DFT results

Within r2SCAN+D3(BJ), a two-dimensional crystal of VPt3S2Se6 (space group Pm) (number of layers: 1) is found to have a magnetic moment per atom of 0.1 μB/atom.